Calculated properties

| Crystal | Space group | Case | Functional | Valence band maximum below the vacuum level [eV] |
|---|---|---|---|---|
| baryte (barium sulfate) | - | (001) slab, t_film = 7.1 Å | LDA | 6.6 |
| RbLiSe(100) surface | P4/nmm, no. 129 | t_film = 20.5 Å | vdW-DF-C09 | 3.8 |